DFT results

| Formula | Symmetry | Case | Method | Remark | Result |
|---|---|---|---|---|---|
| stishovite (SiO2) | - | neutral Si vacancy, 48-atom supercell, O-rich conditions | PBEsol | - | defect formation energy 6.00 eV |
| LiAlNi4Se8 | I-4m2 | neutral Se vacancy (next to 1 Al and 3 Ni), 28-atom supercell | PBEsol | - | mean outward shift of the defect site's first shell of neighbours 0.585 Å; largest shift of a host atom 1.746 Å |
| tetradymite-type Sb2SeTe2 | - | 2D sheet, number of layers: 1 | r2SCAN+D4 | - | electron affinity 4.13 eV |
| Ga3AlIn2N6 | P31m | - | optB88-vdW | doubtful: it includes the strain energy of another functional's geometry | energy of formation -0.66 eV per atom |
| ZnHfO3 (11-20) surface | R3c | 5.3-Å-thick slab | PBEsol | - | surface energy 1.40 J/m² |
| Li2PtF6 (001) surface | P42/mnm | 18.3-Å-thick slab | PBEsol | - | electron affinity 4.61 eV |
| cubic Laves phase ZrV2 | - | - | WC | - | density of states within about 0.4 eV of the Fermi level 1.742 states/eV per atom |
| CoNi2Sn2S2 | C2/m | - | PET-OMat-S (machine-learned potential) | - | volume 16.3 Å³ per atom |
| W3Te2S4 | - | 2D sheet | HSEsol | doubtful: it includes the strain energy of another functional's geometry | energy of mixing from WTe2 and WS2 as such sheets 10.72 meV/atom |
| Li6ZnO4 | P42/nmc | - | PBE | - | lattice constant a 6.569 Å; lattice constant c 4.679 Å |
| CuInP2Se6 | P-31c | - | SevenNet-l3i5+D3(BJ) (machine-learned potential) | - | volume 22.4 Å³ per atom |
| MnCo | P-6m2 | (11-20) surface, 4.9 Å film | LDA | doubtful | density of states within about 0.2 eV of the Fermi level 1.952 states/eV per atom |
| α-TiCl3 | R-3 | Cd substituting for Ti, 25% Cd | r2SCAN+D3(BJ) | - | net spin moment of the cell 1.982 μB; largest spin moment on one atom 0.790 μB |
| Y2HfSiO7 (010) surface | Cm | 13.8-Å-thick slab | PBE | - | ionization potential 5.59 eV |
| rhombohedral CrCl3 | - | 2D sheet, number of layers: 1 | vdW-DF-cx | - | electron affinity 4.71 eV |
| Nb2CN (11-20) surface | P3m1 | 5.0-Å-thick slab | PBE | - | surface energy 1.31 J/m² |
| InGa3C3 | P-6m2 | (11-20) surface, 5.2 Å film | WC | - | work function 4.23 eV |
| WAs2 | C2/m | neutral W vacancy, 36-atom cell, As-rich | AM05 | doubtful: it includes the strain energy of another functional's geometry | defect formation energy 0.74 eV |
| MoRe3S4Te4 | R3m | neutral Mo on the Te site (next to 3 Re), 24-atom supercell | PW91 | - | density of states within about 0.4 eV of the Fermi level 0.297 states/eV per atom |
| Fe2Co3ZnO8 | Imm2 | - | PBEsol | - | net moment 0.36 μB per atom |
| ScInN2 (110) surface | P4/mmm | 4.6-Å-thick slab | PBEsol | - | surface energy 1.04 J/m² |
| C14 HfCr2 (10-10) surface | - | 13.0-Å-thick slab | r²SCAN | - | computed band gap 0.00 eV |
| La2Sc8AlInN12 | C2/m | - | PBEsol | - | hole mass (harmonic mean over directions) 0.490 m_e |
| rock-salt YN | Fm-3m | - | PET-MAD-S 1.6 (machine-learned potential) | - | shear modulus (Hill average) 120.5 GPa; Young's modulus (Hill average) 284.8 GPa; elastic constant C11 309.0 GPa; elastic constant C12 68.82 GPa; elastic constant C44 120.8 GPa; Poisson's ratio (Hill average) 0.181 |
| ScAlN2 (110) surface | P4/mmm | 8.7-Å-thick slab | PBE | - | computed band gap 1.43 eV |
| Bi2Sb2Se3Te3 | Pm | 2D sheet, number of layers: 1 | PBEsol+D3 | doubtful | electron affinity 4.89 eV |
| MgZn2O3 (010) surface | Imm2 | 4.9-Å-thick slab | SevenNet-l3i5+D3(BJ) (machine-learned potential) | - | surface energy 1.22 J/m² |
| CoCu3 (001) surface | C2/c | 7.0-Å-thick slab | PBEsol | - | surface energy 2.14 J/m² |
| PbSiGe2 | Pmn21 | neutral Ge vacancy (next to 1 Pb and 3 Si), 32-atom cell | PBE | - | density of states within about 0.4 eV of the Fermi level 0.303 states/eV per atom |
| RuB2 | Pmmn | (100) surface, 7.1 Å film | r²SCAN | - | surface energy 2.74 J/m² |
| Hf2CrN3 (10-10) surface | P-3m1 | 11.0-Å-thick slab | RPBE | - | density of states within about 0.2 eV of the Fermi level 0.405 states/eV per atom; spin polarisation near the Fermi level 0.25 %; largest spin moment on one atom 2.068 μB |
| LiGaS2 | C2 | - | PBE+D3(BJ) | - | mean electronic relative permittivity 5.879 |